DFT results

Calculations on Ba2PdPt4Ga3 [P-4m2] with r²SCAN yield an ε″ (interband, 0.5 eV) of 57, an ε″ (interband, 0.75 eV) of 57, an ε″ (interband, 1 eV) of 33, an ε″ (interband, 1.25 eV) of 23, an ε″ (interband, 1.5 eV) of 16 and an ε″ (interband, 2 eV) of 15.